With rev-vdW-DF2, we obtain for Pt9Zn2Sn [P4/mmm] a density of states within about 0.4 eV of the Fermi energy of 0.718 states/eV per atom.
Calculations on tetragonal V5Mo4Rh [P4/mmm, #123] with MS-B86bl (remark: doubtful: it includes the strain energy of another functional's geometry) yield a formation energy of -0.20 eV/atom.
Calculations on substitutional I on the Te site in monoclinic La3RuTe [C2/m, #12] (1/6 substitution) with DFT (r2SCAN) (remark: doubtful: the cells may differ in a second way, such as a distortion that only some of them made, so their differences needn't come from the stated change) yield a density of states within about 0.4 eV of the Fermi energy of 0.692 states/eV per atom.
Calculations on NbTa5W3 [Imm2] with MACE-MPA-0 (machine-learned potential) yield a transverse sound velocity vt of the polycrystalline aggregate of 2.108 km s⁻¹ and a Debye temperature from elastic wave velocities of 272.7 K.